At the PBEsol+DMFT level, TiAg2 (P4/nmm, no. 129) shows a largest lasting moment of a d shell in the paramagnet of 0.117 μB, a largest instantaneous moment of a d shell of 1.673 μB and a mass enhancement of the quasiparticles of 1.121.

At the r2SCAN+SOC level, CeNi2 (Fd-3m) shows a density of states within about 0.4 eV of the Fermi level of 1.959 states/eV per atom.

According to TM, Au substituting for Sn in Cu2ZnSnS4 (I-4) (1 in 4) (remark: doubtful: it includes the strain energy of another functional's geometry) has a substitution energy of 2.31 eV.

According to mBEEF, a substitutional Sc impurity at the Ca site (Sc_Ca) in CaPdF4 (I4/mcm, no. 140) (1/4 substitution) (remark: doubtful: it includes the strain energy of another functional's geometry) has a substitution energy of 0.09 eV.

At the SevenNet-0 (machine-learned potential) level, ScInGaAlO6 (R3, no. 146) shows a shear modulus (Hill average) of 72.87 GPa, a Young's modulus (Hill average) of 187.3 GPa, a highest zone-centre vibration of the computed cell of 643.0 cm⁻¹, an energy of mixing from In2GaAlO6 and Sc2GaAlO6 in the R-3 structure of 7.206 meV/atom, a Poisson's ratio (Hill average) of 0.285 and a longitudinal speed of sound in a polycrystal of 6.667 km/s.

At the r2SCAN meta-GGA level, a substitutional Cl impurity at the O site (Cl_O) in CaLa2CrO6 (R-3, no. 148) (1/18 substitution) shows a spin polarisation near the Fermi level of 100 %, a net spin moment of the cell of 7 μB and a largest spin moment on one atom of 2.220 μB.

At the AM05 level, In2B25P27 (I-4m2) (middle pair) (remark: doubtful: it includes the strain energy of another functional's geometry) shows an interaction energy of the pair (negative for attraction) of -0.723 eV.

According to r2SCAN+rVV10+SOC, Mg2Zn3S3Te2 (R3m) has a theoretical widest gap near the Fermi level of 0.796 eV and a theoretical gap between filled and empty levels of 0.796 eV.

At the HSE12 level, ordered GaP0.8Sb0.2(010) surface (Cm, no. 8) (d_slab = 3.9 Å) shows an ionization potential of 5.99 eV.

At the r2SCAN meta-GGA level, LaSc5Zn4(110) surface (P4/mmm, no. 123) (d_slab = 7.0 Å) shows a mean distance to the nearest neighbour of 2.898 Å, a distance between the film's outermost nuclei of 5.129 Å and a shortest distance between two atoms of 2.762 Å.

At the DFT (PBEsol) level, ScBi3Se6 (P21/m) (remark: without LO-TO splitting) shows a highest zone-center phonon of 215 cm-1.

According to r2SCAN meta-GGA, a substitutional In impurity at the vanadium site (In_V) in TaV2 Laves phase (Fd-3m, no. 227) (1/16 substitution) has a density of states within about 0.4 eV of the Fermi level of 0.913 states/eV per atom.

According to DFT (PBEsol), KIn2ClBr2(110) surface (I4/mmm, no. 139) (d_slab = 6.4 Å) has an ionization potential of 4.78 eV.

At the PET-OMat-S (machine-learned potential) level, K2CeCuAgS4 (Cm, no. 8) shows a formation energy of -1.16 eV/atom.

According to r2SCAN+D4+SOC, a neutral vacancy on the Te sublattice (V_Te) (site 1 of 2) in Mg3Cd3S4Te2 (Pm, no. 6) (48-atom cell, chemical potentials of the pure elements) (remark: doubtful: it includes the strain energy of another functional's geometry) has a formation energy of 2.41 eV.

According to DFT-LDA, NiAs-type SnCu has a density of states within about 0.4 eV of the Fermi level of 0.319 states/eV per atom.

According to DFT (PBEsol), a substitutional Ga impurity at the Ge site (Ga_Ge) in GeTe2 (germanium ditelluride) (I-4, no. 82) (1/10 substitution) has a theoretical gap between filled and empty levels of 0.000 eV.

According to r2SCAN+D3(BJ), ordered Hf0.25Zr0.75S2 (P2/m, no. 10) (remark: doubtful) has an electron effective mass of 0.67 m_e.

According to r2SCAN meta-GGA, a (10-10) slab of CrGe (chromium monogermanide) (P6/mmm, no. 191) (d_slab = 18.6 Å) has a work function of 4.44 eV.

At the r2SCAN meta-GGA level, CuAuLi8 (I4_1/a, no. 88) shows a volume of 16.0 Å³/atom.

According to DFT (PBEsol), MoPt5Cu4 (P4/mmm, no. 123) (remark: without LO-TO splitting) has a highest zone-center phonon of 244 cm-1.

According to r2SCAN+D3(BJ)-ATM, the (110) surface of MoO2 (Fm-3m) (8.7 Å film) has a magnetic moment of 0.67 μB/atom.

At the DFT (PBEsol) level, a substitutional Al impurity at the Sn site (Al_Sn) (site 1 of 4) in ordered Sn0.5Ge0.125Si0.375 (R3m, no. 160) (1/16 substitution) shows a lattice constant a of 4.184 Å, a lattice constant c of 42.39 Å, a mean distance from the doped site to its 4 nearest neighbours of 2.596 Å and a change in volume per atom of -1.254 %.

According to vdW-DF2, a neutral vacancy on the Pd sublattice (V_Pd) (next to 4 Fe and 8 Pd) in WFePd6 (P4/mmm, no. 123) (periodic cell with 32 atoms) has a density of states within about 0.4 eV of the Fermi level of 0.852 states/eV per atom, a spin polarisation near the Fermi level of -37.88 %, a net spin moment of the cell of 15.98 μB and a largest spin moment on one atom of 3.121 μB.